| formula | space group | theory | theoretical band gap [eV] |
|---|---|---|---|
| orthorhombic TaRhS4 | Pmn21, No. 31 | hybrid DFT (HSE06) | 1.01 |
| rhombohedral Li8NpO6 | R-3, No. 148 | hybrid DFT (HSE06) | 3.73 |
| monoclinic Li2TiS3 | C2/m, No. 12 | DFT (r2SCAN) | 1.02 |
| trigonal Mg3Pd4Ga2 | P-3m1, No. 164 | DFT (r2SCAN) | 0.00 |
| monoclinic Hf5Ti2In5 | C2/m, No. 12 | DFT (r2SCAN) | 0.00 |
| monoclinic ScZr2Au6 | C2/m, No. 12 | DFT (r2SCAN) | 0.00 |
| tetragonal Ba2NbVO6 | I4/mmm, No. 139 | hybrid DFT (HSE06) | 1.73 |
| orthorhombic CoPd2S4 | Imma, No. 74 | hybrid DFT (HSE06) | 0.00 |